Calculated properties

- Cu5In (P4/mmm): r²SCAN heat of formation 0.05 eV/atom
- BaCa4Zn2 (Cmmm): r²SCAN heat of formation -0.07 eV/atom
- Ti5NiRh4 (P4/mmm): r²SCAN heat of formation -0.69 eV/atom
- MgPt3Ga2 (P6/mmm): r²SCAN heat of formation -0.74 eV/atom
- Ca2GaSi (P2_1/m): r²SCAN heat of formation -0.59 eV/atom
- TlCdRhCl6 (P312): r2SCAN+rVV10 heat of formation -1.14 eV/atom
- Na2SiN2 (Ibam): r²SCAN heat of formation -0.77 eV/atom
- ThMgZn4 (P6/mmm): r²SCAN heat of formation -0.29 eV/atom
- CoPd2Te6 (P-31m): r2SCAN+rVV10 heat of formation -0.30 eV/atom
- YZrIr (P-62m): r²SCAN heat of formation -0.76 eV/atom
- La2AlGe2 (C2/m): r²SCAN heat of formation -0.82 eV/atom
- NiPd4Pt (C2/m): r²SCAN heat of formation -0.03 eV/atom
- Fe3O2F2 (Pmma): r2SCAN+U heat of formation -1.85 eV/atom
- Ti2Ni2RhIrAl2 (P-4m2): r²SCAN heat of formation -0.85 eV/atom
- HfTaCo2 (Cmcm): r²SCAN heat of formation -0.28 eV/atom
- Pd2InBi (Pbcm): r²SCAN heat of formation -0.40 eV/atom
- CaPtCuGe2 (I-4m2): r²SCAN heat of formation -0.60 eV/atom
- EuI2F (P6_3/mmc): r2SCAN+rVV10 heat of formation -2.31 eV/atom
- SrGa2P2 (R-3m): r²SCAN heat of formation -0.79 eV/atom
- Cs2HgSiF6 (Fm-3m): r²SCAN heat of formation -3.02 eV/atom
- LaPd2SbP (P4/nmm): r²SCAN heat of formation -1.04 eV/atom
- KBa3TaO6 (R-3c): r²SCAN heat of formation -2.94 eV/atom
- TiPd3Zn2 (P4/mmm): r²SCAN heat of formation -0.60 eV/atom
- Rb3Ca2US6 (C2/m): r2SCAN+rVV10 heat of formation -1.93 eV/atom
- SmYGeI2 (P3m1): r2SCAN+rVV10 heat of formation -1.45 eV/atom
- C11H12Cl2N2S2 (Fdd2): r2SCAN+rVV10 heat of formation -0.13 eV/atom
- Sc4PBr6 (Pbam): r2SCAN+rVV10 heat of formation -1.85 eV/atom
- Pd8Ga2Al (Immm): r²SCAN heat of formation -0.57 eV/atom
- Ba2AgPuO6 (C2/m): r2SCAN+U heat of formation -2.49 eV/atom
- Y2RhGa (P4/mmm): r²SCAN heat of formation -0.76 eV/atom
- C16H36I8N4O4Pb3 (P-1): r2SCAN+rVV10 heat of formation -0.34 eV/atom
- Mg3InSn4 (P4/mmm): r²SCAN heat of formation -0.02 eV/atom